CoAg6 (space group R-3m) by PBEsol -> density of states N(E) averaged over approximately EF ± 0.2 eV 0.861 states/eV per atom, spin polarisation of the electronic states near the Fermi level -65.86 %, largest single-site spin moment (m_max) 1.729 μB
rutile niobium dioxide (space group No. 136) by r²SCAN -> density of states N(E) averaged over approximately EF ± 0.2 eV 0.469 states/eV per atom, modulus of rigidity (Hill average) 103.6 GPa, Young's modulus (Voigt–Reuss–Hill average) 274.1 GPa, ΔE relative to I41/a 47.31 meV atom⁻¹, Poisson's ratio νH in the Hill approximation 0.323, polycrystalline longitudinal sound velocity 8.219 km/s [measured: NbO2 (tetragonal, I41/a): shear modulus 97.19 GPa (296 K, Hill average from single-crystal constants, ultrasonic pulse), Poisson's ratio 0.319 (296 K, Hill average from single-crystal constants, ultrasonic pulse), longitudinal speed of sound 7.832 km/s (296 K, Hill average from single-crystal constants, ultrasonic pulse)]